Simulation summary

## TlMn3S6 (space group P-3m1, #164)
DFT-r2SCAN results
modulus of rigidity (G): 15 GPa
modulus of elasticity: 38 GPa

## BeSiAsP (space group Cc, #9)
BSE on r2SCAN results
X-ray linear dichroism (XLD) at the beryllium K edge: 1.30 Mb
BSE core-exciton binding energy of the first Be K-edge peak: -2.2 eV